formula	space group	case	method	remark	result
polar Pca2₁ phase of Hf0.5Zr0.5O2 with 6.25 cat.% Sc and 6.25 cat.% P	-	relaxed lattice parameters and positions (zero stress), one Hf14Zr14Sc2P2O64 SQS, no configurational averaging	DFT (LDA)	not checked against measurements; uncertain, as one strain is very soft	Hill bulk modulus 210 GPa; Hill shear modulus 95 GPa
clean (001) face of TiSi2 in the C54 structure	-	surface Si atom (bonded to Si and 4 Ti, and to Hf of the adsorbate; level with the adsorbate-free surface's top heavy atom; one of 2 alike) beside reacted HfCp(NMe2)3 (split into C6H18HfN3 (on Si and Ti) and C5H5 (on Ti)), adsorbate coverage of 0.64 per nm²	r²SCAN on r²SCAN+rVV10 geometries	the thin slab distorts; the surface is metastable, as it has a lower form; other products may be lower	Bader charge of Si (ground state) -0.87 e; Bader charge of Si (with the core hole, counting its charge) -1.25 e
HfZrO4	Pc	N on O's site next to W on Hf's site, polar orthorhombic phase, Hf and Zr in alternate (001) planes, charge +3, at a 3-fold site of O, C1 symmetry, local vibrational mode: the 2nd highest of 2	DFT (r2SCAN)	its lab check passed, but had no case like this; the structure may be metastable in r2SCAN; may lie within the host's longitudinal optical band	harmonic wavenumber 830 cm-1; harmonic wavenumber (¹⁵N in place of ¹⁴N at the defect's N) 816 cm-1; harmonic wavenumber (¹⁸O in place of ¹⁶O at an O 1.46 Å from the defect's N) 808 cm-1
an extra W atom in amorphous Si2N2O	-	charge +1, Fermi level at mid-gap, mean over cells' lowest sites	PBEsol on r²SCAN geometries	not checked against measurements; a learned potential made the glass; the guest binds to a flaw of the glass in some cells; this method may prefer other sites	solution energy (against bulk W) 4.11 eV; solution energy (against a free W atom) -5.03 eV
alpha-GeSe	-	I_Se	hybrid DFT (HSE06)	this charge state isn't settled	distance from the I atom to its nearest neighbour, Ge (charge +1) 2.80 Å; displacement of the I atom from the lattice site (charge +1) 0.06 Å; distance from the I atom to its nearest neighbour, Ge (charge -1) 2.74 Å; displacement of the I atom from the lattice site (charge -1) 0.04 Å
Hf0.25Zr0.75O2:Si (Pca2₁, Si on 3.12% of cation sites)	-	σ = 0, Zr24Hf7SiO64 SQS (one configuration), homogeneous P reversal through Pbcm, O anions traversing the metal planes	r²SCAN+rVV10	not checked against measurements	switching barrier 150.2 meV per formula unit; energy of the reversed state relative to the start, with the dopants left in place -0.4 meV per formula unit; spontaneous polarization (half the charge switched along c) 72.8 μC/cm²
amorphous Ru36W24C40	-	melt-quenched	DFT (PBEsol)	some light atoms bonded to each other; not fully relaxed; a learned potential made the glass	density 12.5 g/cm³
a single Mg adatom at an A step (with a square microfacet) of Pd(111)	-	-	DFT (PBEsol)	the same calculation in r2SCAN+rVV10 missed its lab check on barriers	hopping barrier on the upper terrace 0.079 eV; hopping barrier along the step's foot 0.319 eV; barrier for descending the step by a hop, from its upper edge 0.531 eV; Ehrlich-Schwoebel barrier by a hop (descent saddle less terrace saddle) 0.552 eV; barrier for descending the step by exchange, from its upper edge 0.534 eV; Ehrlich-Schwoebel barrier by exchange (descent saddle less terrace saddle) 0.555 eV